DFT results

- KNaIn₂I₂Br₂ (#10): DFT-PBEsol aggregate shear-wave velocity V_S 1.298 km/s, elastic-constant Debye temperature T_D 130.9 K
- Cs₂SrSn₂Se₂S₂ (#12): DFT-PBEsol aggregate shear-wave velocity V_S 1.296 km/s, elastic-constant Debye temperature T_D 135.9 K
- V₆CuAg₃ (#38): PET-OMat-S (machine-learned potential) aggregate shear-wave velocity V_S 2.204 km/s, elastic-constant Debye temperature T_D 302.1 K
- Li2ScTlS2Se2 (P1): DFT-PBEsol aggregate shear-wave velocity V_S 1.575 km/s, elastic-constant Debye temperature T_D 182.0 K
- Mg₄GeSe₅ (#87): HISS aggregate shear-wave velocity V_S 3.157 km/s, elastic-constant Debye temperature T_D 378.3 K
- Mg2CdSc6In3 (C2/m): DFT-PBEsol aggregate shear-wave velocity V_S 2.715 km/s, elastic-constant Debye temperature T_D 322.7 K
- Au₂Ag₂In₃Sn₅ (#42): PET-MAD-S 1.6 (machine-learned potential) aggregate shear-wave velocity V_S 1.015 km/s, elastic-constant Debye temperature T_D 117.6 K
- ScBiSe₃ (#11): DFT-r2SCAN aggregate shear-wave velocity V_S 1.621 km/s, elastic-constant Debye temperature T_D 176.6 K
- CdZn5STe5 (Cm): DFT-PBEsol aggregate shear-wave velocity V_S 1.977 km/s, elastic-constant Debye temperature T_D 218.8 K
- Sc₂MnNi₂Sn (#164): DFT-PBEsol aggregate shear-wave velocity V_S 2.344 km/s, elastic-constant Debye temperature T_D 312.8 K
- Al₂GaBAs₄ (#25): GFN1-xTB (tight binding) aggregate shear-wave velocity V_S 2.822 km/s, elastic-constant Debye temperature T_D 346.9 K
- Ba3SrHf2SeS7 (P1): DFT-PBEsol aggregate shear-wave velocity V_S 1.563 km/s, elastic-constant Debye temperature T_D 168.8 K
- Na₂Ag₂Cl₃Br (#123): PET-MAD-S 1.6 (machine-learned potential) aggregate shear-wave velocity V_S 1.764 km/s, elastic-constant Debye temperature T_D 208.5 K
- SrSc2Te4 (P2/m): GAM aggregate shear-wave velocity V_S 1.965 km/s, elastic-constant Debye temperature T_D 197.1 K
- RbSnH (P21/m): DFT-PBEsol aggregate shear-wave velocity V_S 1.441 km/s, elastic-constant Debye temperature T_D 154.9 K
- Li₃AlP₂ (#72): DFT-PBEsol aggregate shear-wave velocity V_S 3.518 km/s, elastic-constant Debye temperature T_D 462.7 K